First-principles data

alpha-GaN, silicon at the gallium position neighboring manganese at the gallium position, charge 0, spin 5/2, about Cs symmetry, nucleus: Mn with 4 N at 2.07 to 2.13 Å, part of the defect and with the most spin; hybrid DFT (HSE06) (remark: not checked against measurements); manganese-55 quadrupolar coupling constant 19.1 MHz; EFG asymmetry parameter η 0.08